* reaction NH3* + F* → NH2* + HF* on Mo(321) precovered with 7.2 F per nm², 1.11 nm² cell: harmonic transition-state theory on rev-vdW-DF2 (remark: this method missed its lab check on clean surfaces' barriers; an adsorbed state may be short-lived) base-10 logarithm of the per-site reverse rate constant in s⁻¹ at 300 °C and unit coverages 9.9